Calculations on carbon at the coincidence interface joining Mo(110) to a graphene bilayer (lowest-energy site, 1 solute per 1.12 nm², 16:22 surface-cell match, 6.2° rotation, graphene strained -0.1% and -2.6%) with r2SCAN+rVV10 (remark: an idealized interface, with no sites tried inside the graphene) yield a shortest C-Mo distance from the solute of 2.02 Å, a Bader charge of the C solute of -1.52 e, a Hirshfeld magnetic moment of the C solute of 0.00 μB and a Voronoi volume of the C solute of 9.7 Å³.